{"compound": "clean TiN(100)", "system": "reaction Ru(tmm)(CO)3 → Ru(tmm)(CO)2* + CO* (Ru(tmm)(CO)3 = tricarbonyl(trimethylenemethane)ruthenium) at a full inhibitor layer of CF3C2H4SH (bound by CF3C2H4SH → C3H4SF3* + ½ H2; 5.6 per nm²), in-plane cell area 1.78 nm², pressure of the gas 10 Pa", "method": "transition-state theory on rev-vdW-DF2//r²SCAN+rVV10", "remark": "not checked against measurements; from a constrained structure, not a true saddle; with estimated vibrations", "lg(k/s⁻¹) for the reaction starting from the adsorbed state, 250 °C": -73.0}